Computed values

Calculations on the reaction [CHO2]* + Ru(tmm)(CO)3 → [CHO2]Ru(tmm)(CO)2* + CO (Ru(tmm)(CO)3 = tricarbonyl(trimethylenemethane)ruthenium) at a full inhibitor layer of HCOOH (bound by HCOOH + NH2* → CHO2* + NH3; 4.3 per nm²) on non-crystalline Si3N4 with 4.3 surface NH2 and 4.3 surface NH per square nanometer (1.16 nm² cell, gas at 10 Pa) with transition-state theory on HSE06-D3(BJ)//r2SCAN+rVV10 (remark: not checked against measurements; an unconfirmed saddle; its edge-sharing tetrahedra may be unusually reactive; one patch of a glass that a learned potential made; the slab has a lower form; with estimated vibrations) yield a log10 of the rate constant of the reaction from the adsorbed state in s⁻¹ (250 °C) of -4.6.
Calculations on the surface reaction chain-C6(ads) → CCCCC(ads) + C(ads) on the Al-terminated (110) surface of Al3Ta (chain-C6: a chain of bare carbon atoms) with rev-vdW-DF2 yield a C-C distance in the transition state (breaking bond) of 2.26 Å, a magnitude of the transition state's imaginary frequency (rigid slab) of 197 cm-1, a net Bader charge on the adsorbate in the transition state of -6.56 e and a zero-point correction to the forward barrier of -0.02 eV.
With r2SCAN+rVV10, we obtain for a slab model of the monoclinic HfO2 (100) surface (P21/c, free-standing, 2 cation layers) (bare) (remark: not checked against measurements) a mean bond length of O bound to 2 cations (at the surface) of 1.95 Å, a mean Bader charge of O bound to 2 cations (at the surface) of -1.20 e, a mean bond length of O bound to 4 cations (at the surface) of 2.20 Å and a mean Bader charge of O bound to 4 cations (at the surface) of -1.35 e.
Calculations on rock-salt AlN co-doped with 16.7 at.% Zn and 16.7 at.% Zr (cation basis) (stress-free, one quasi-random Al32Zn8Zr8N48 cell) with r2SCAN+rVV10 yield an effective coordination number of N of 5.7 and a mean bond length of N of 2.086 Å.
With r²SCAN, we obtain for a vacancy in Si (net spin 0 μB at charge 0 and 1 μB at charge -1) (remark: the spin is unsure; the carrier changes its orbital on the way; from an extrapolated curve; such barriers missed their lab check, and real ones can be far lower) a classical capture barrier from the configuration-coordinate curves (electron capture at charge 0) of 0.01 eV.
With HSE06 (relaxed in HSE06), we obtain for oxygen vacancy in amorphous indium–gallium oxide (In:Ga atomic ratio 2:1) (180-atom sample no. 2) (remark: a learned potential made the glass; not checked against measurements; the highest saddle's energy is only estimated) a long-range migration barrier from the deepest site (charge +2) of 1.31 eV.
Calculations on the gas-phase reaction GaH2(iPr) → GaH + C3H8 with ωB97M-V//PBE0-D3(BJ) (remark: not checked against measurements) yield a reaction enthalpy at 298 K of 30.7 kJ/mol, a Gibbs energy of reaction at 298 K and 1 bar of -6 kJ/mol, a Gibbs energy of reaction at 500 K and 1 bar of -32 kJ/mol and a Gibbs energy of reaction at 700 K and 1 bar of -57 kJ/mol.
With RPBE//rev-vdW-DF2, we obtain for atomic H adsorbed on Ir(111) precovered with 1.9 (MeCp) per nm² (1.61 nm² cell) (remark: the same calculation in rev-vdW-DF2 missed its lab check on clean surfaces; the clean surface's cell may differ in width) a change in adsorption energy from the clean surface (positive if weaker) of 0.08 eV.
With transition-state theory on PBEsol with r2SCAN+rVV10's prefactor, we obtain for an isolated Cu adatom at an Ta-alloyed B-type step edge on Cu(111) (Ta in alternate edge sites) (remark: the same calculation in r2SCAN+rVV10 missed its lab check on barriers; the adatom is metastable, as it's lower once it enters or rearranges the surface; the added element's arrangement is assumed; the prefactor is assumed, and may be tenfold off) a rate per path of descending the step by exchange (25 °C) of 2.8e+10 s⁻¹ and a rate per path of descending the step by exchange (100 °C) of 6.6e+10 s⁻¹.
Calculations on the reaction H* → H(g) (desorption of a radical) at a surface Si atom on 4H-SiC(0001) covered with H (0.98 nm² cell) with RPBE//r2SCAN+rVV10 (remark: not checked against measurements) yield a desorption energy of 3.71 eV.
With ωB97M-V without VV10//ωB97X-D3(BJ), we obtain for gaseous Zn(OMe) (name: methoxozinc) (remark: not checked against measurements) a mean static electronic polarizability of 8.05 Å³.
Calculations on an In atom (with a share of the trapped electrons; neighbours O at 2.14, 2.18 and 2.29 Å; nearest metal In at 2.84 Å; 3.81 Å from the defect) at an O vacancy holding one H (charge -1; as H on metal; the missing O was bonded to 1 In, 1 Ga and 2 Zn; nearest metals Zn at 1.6 Å, Zn at 1.9 Å, Ga at 2.2 Å, In at 2.6 Å and Ga at 3.0 Å) in amorphous InGaZnO4 (cooled at 3 K/ps) with r²SCAN (remark: a learned potential made the glass; metals trap two of the electrons, and in HSE06 such forms are almost never as stable as charge +1) yield a gain of s electrons in the atom's sphere (relative to the same atom without the defect) of 0.19.
With optB88-vdW//r2SCAN+rVV10, we obtain for the reaction B2H6 → B2H5* + H* (in which further bonds part too, opening one of the surface's Si-O bonds) on dehydrated surface of amorphous SiO2 bearing strained, exposed Si centers and 1.4 free OH groups per square nanometer (1.45 nm² cell) (remark: r2SCAN+rVV10 missed its lab check on barriers; one patch of a glass that a learned potential made; the slab has a lower form) an activation barrier (from the adsorbed state) of 0.64 eV and a transition-state energy (relative to the separated reactants) of 0.12 eV.
Calculations on the reaction SiHCl3(g) → SiHCl2* + Cl* (dissociative adsorption) at the two atoms of one dimer (bare Si and bare Si) on Si0.5Ge0.5(001) 2×1 surface with spectator H adatoms away from the reaction site, its in-plane lattice fixed to that of Si (−2.0% strain) (2.36 nm² cell) with r2SCAN+rVV10 (remark: one random arrangement of the alloy) yield a zero-point correction to the activation barrier (from the adsorbed state) of -0.01 eV, a zero-point correction to the transition-state energy (relative to the separated reactants) of 0.00 eV, a zero-point correction to the adsorption energy before reaction of 0.01 eV and a zero-point correction to the reaction energy (from the separated reactants to the product) of 0.03 eV.
With r²SCAN, we obtain for a Ga atom (bonded to 4 O; 3.41 Å from the defect) at an O vacancy (charge 0; the missing O was bonded to 1 In and 2 Ga; nearest metals Ga at 1.3 Å, Ga at 1.7 Å, In at 2.5 Å, Ga at 3.1 Å and Ga at 3.4 Å) in amorphous mixed oxide of indium, gallium and zinc in the atomic proportions 1:4:1 (remark: not checked against measurements; a learned potential made the glass; with the core hole its sign may differ) an initial-state Ga 1s binding-energy shift (relative to its element's mean in the defect-free film) of -0.38 eV and an initial-state Ga 1s binding-energy shift (relative to the same atom without the defect) of -0.07 eV.
With HSE, we obtain for Ge on C's site next to a vacancy of C in C in Fd-3m (in the lowest form on its migration path) (remark: the same calculation in r2SCAN missed its lab check) a relaxation volume (charge -2, Fermi level at the valence band top) of 5.7 Å³ and a relaxation volume (charge -2, Fermi level at the conduction band bottom) of 4.0 Å³.
With harmonic transition-state theory on optB88-vdW//rev-vdW-DF2, we obtain for the reaction Ru(C2H5)Cp(CO)2* → Ru(cyclo[CCHCHCHCH])(C2H5)(CO)2* + H* on Ru(0001) precovered with 1.9 (Cp) per nm² (1.59 nm² cell) (remark: the same calculation in rev-vdW-DF2 missed its lab check on clean surfaces' barriers; may be too fast, as any rise to the separated fragments isn't counted) a log10 of the forward rate constant in s⁻¹ (200 °C) of 9.8, a log10 of the forward rate constant in s⁻¹ (300 °C) of 10.3, a log10 of the forward rate constant in s⁻¹ (400 °C) of 10.7 and a log10 of the reaction probability per collision from the gas (300 °C, if the layer doesn't block it) of 0.0.
With PBE0-D3(BJ), we obtain for the gas-phase reaction NiCl2(NH2Me) → NiCl2 + MeNH2 (remark: this method missed its lab check) a bond dissociation enthalpy at 298 K of 131.5 kJ/mol and a reaction entropy at 298 K and 1 bar of 132 J/(mol K).
Calculations on vacancy-compensated Tm-doped ZrO2 (monoclinic, P21/c) with 18.8% Tm on cation sites and 4.69% vacancies on O sites (stress-free, one quasi-random Zr26Tm6O61 cell) with r2SCAN+rVV10 (remark: the monoclinic phase is strongly distorted) yield a density of 6.362 g/cm³ and an effective polar phonon frequency of 322 cm-1.
Calculations on interstitial As in BN in F-43m (charge +3, no free-carrier scattering, 1e20 defects/cm³) with PBEsol (partly with r2SCAN force constants) + T-matrix and Boltzmann transport (remark: the same calculation in r2SCAN missed its lab check on dopants that give free carriers; the defect's scattering is probably a little low) yield a reduction of the lattice thermal conductivity at 300 K of 74 % and an added thermal resistivity at 300 K of 3.2 m K/kW.
With transition-state theory on r2SCAN+rVV10, we obtain for the reaction O-[C3H9Si]* + MoO2Cl2 → O-MoO2Cl* + [C3H9Si]Cl at a full inhibitor layer of hexamethyldisilazane (bound by SiMe3(NHSiMe3) + H* → SiC3H9* + SiC3H11N; 2.7 per nm²), less one molecule per cell, on a-Al2O3 with a surface OH coverage of 7.2 per nm² (1.11 nm² cell, gas at 10 Pa) (remark: not checked against measurements; one patch of a glass that a learned potential made; the slab has a lower form; with estimated vibrations) a log10 of the prefactor of the reaction from the adsorbed state in s⁻¹ (400 °C) of 12.2 and a log10 of the rate constant of the reaction from the adsorbed state in s⁻¹ (400 °C) of 0.8.
With rev-vdW-DF2, we obtain for CH3CH(a) → CH3C(a) + H(a) on TiN(100)-N/Ti a C-H distance in the transition state (breaking bond) of 2.04 Å, a magnitude of the transition state's imaginary frequency (rigid slab) of 358 cm-1, a net Bader charge on the adsorbate in the transition state of -0.36 e and a zero-point correction to the forward barrier of -0.16 eV.
With B3LYP-D4/C-PCM, we obtain for the first intermediate in the aqueous cleavage of the Si-N bond of Si(NHSiH3)3-NH2 (a cluster model of silicon nitride) by HF with H3O⁺ (3 further explicit waters, etchant at 1 mol/L, its parts already together, associative path; at this point: adduct) a Si-N distance (bond to the leaving group) of 1.997 Å, a Si-F distance (new bond) of 1.763 Å and an angle between the new bond and the bond to the leaving group of 180 degrees.
Calculations on CH3Cl adsorbed on Rh(211) with rev-vdW-DF2 (remark: this method missed its lab check) yield an adsorption energy (negative if bound) of -0.86 eV and a formation energy (against CH4(g), HCl(g) and H2(g)) of -0.02 eV.
Calculations on Rh(C2H4)2Cp adsorbed on Al/Rh-terminated RhAl(110) with RPBE//rev-vdW-DF2 (remark: the same calculation in rev-vdW-DF2 missed its lab check) yield a formation energy (against Rh(C2H4)2Cp(g)) of 0.26 eV and a formation energy (against Rh(s), CH4(g) and H2(g)) of 11.61 eV.
With RPBE on rescaled r2SCAN geometries, we obtain for a free-standing wire, 1.24 nm across and running along [100], of AsTa in No. 109 (24 atoms per repeat, as Ta12As12, 300 K, current along the wire) (remark: not checked against measurements; partly reconstructed from the ideal cut; its moments gain little, and may vanish with more k-points) a ballistic conductance of 1.91 G₀, a ballistic conductance per cross-sectional area of 0.120 ×10¹⁵ S/m², a ratio to the bulk's ballistic conductance per area of 2.95, a ratio to the bulk's conductivity (at the same constant relaxation time) of 0.664 and a share of the ballistic conductance in the better-conducting spin channel of 61 %.
Calculations on an ordered monolayer of the phosphonic acid C4H11O3P (R-PO(OH)2 → RPO3H* + ½ H2, R = butyl) on clean Ta(110) (5.21 molecules per nm², 2 per cell) with optB88-vdW on rev-vdW-DF2 geometries (remark: this kind of calculation missed its lab check; such changes were mostly too negative; noisy by about 0.05 eV; a proton has passed between the heads, so the equation gives their average form) yield a change in work function on coating of -2.69 eV.
Calculations on a shorted capacitor of polar (Pca21) Hf0.5Zr0.5O2 (001) between Ti-ended TiN(111) electrodes (8 cation planes thick, ordered alloy, rock-salt TiN strained to fit the film, abrupt single-domain model, polarization counted from cubic fluorite, with 1/2 N added for each outermost cation at its top interface) with LDA on r2SCAN+rVV10 geometries (remark: not checked against measurements; a band edge is near the Fermi level in r2SCAN+rVV10, so carriers may spill into the film; such voltages were far off in lab checks, mostly with the wrong sign) yield a built-in voltage (top electron barrier minus bottom, at zero displacement field) of 0.11 V.
With ωB97M-V/C-PCM//B3LYP-D4, we obtain for Si–O bond cleavage in Si(OH)3-OGe(OH)3 (a cluster model of SiGe oxide) by aqueous HF2⁻ (3 further explicit waters, etchant at 1 mol/L, associative path) (remark: this method missed its lab check; the change with temperature is unreliable) a log10 of the Eyring rate per bond in s⁻¹ (80 °C, 1 mol/L of etchant) of 4.6.
With r2SCAN+rVV10, we obtain for (Sc, Ta)-codoped t-HfO2 (P42/nmc) with dopants on 3.12% and 3.12% of cation sites, respectively (stress-free, one quasi-random Hf30ScTaO64 cell) (remark: the cell is held, and may deform if free) a mean Born effective charge of Sc of 4.02 e, a mean Born effective charge of Hf of 5.28 e, a mean Born effective charge of Ta of 6.14 e and a mean Born effective charge of O of -2.63 e.
Calculations on a titanium interstitial defect in Al3Ni2 in No. 164 with GGA-PBEsol (remark: not checked against measurements) yield a formation energy relative to that of Ti's most stable site (extreme Ni-rich limit, where a native defect costs no energy) of 0.00 eV, a formation energy relative to that of Ti's most stable site (extreme Al-rich limit, where a native defect costs no energy) of 0.00 eV and a formation energy relative to that of Ti's most stable site (chemical potentials midway between their two extremes) of 0.00 eV.
With B2GP-PLYP-D3(BJ)//ωB97X-D3(BJ), we obtain for the gas-phase ion-pair formation e⁻ + RhMe → Rh⁺ + CH3⁻ + e⁻ (remark: not checked against measurements; a ground state's spin is unsure; an atom's spin-orbit lowering may be too small) a thermochemical threshold energy at 0 K of 9.77 eV.